Calculated properties

| Compound | Case | Functional | Remark | Core-level In 3d binding-energy shift (relative to its element's mean in the defect-free film) [eV] |
|---|---|---|---|---|
| amorphous mixed oxide of indium, gallium and zinc in the atomic proportions 4:1:1 | In atom (neighbours O at 2.07, 2.09, 2.11, 2.14 and 2.15 Å; nearest metal In at 2.96 Å; 2.2 Å from the defect) at an O vacancy (charge +2; the missing O was bonded to 4 In; nearest metals In at 2.2 Å, In at 2.5 Å, In at 2.5 Å, In at 2.6 Å and In at 3.1 Å) | r2SCAN ΔSCF | not checked against measurements; a learned potential made the glass; without the cell's charged background, about 0.2 eV higher per unit of positive charge | 0.51 |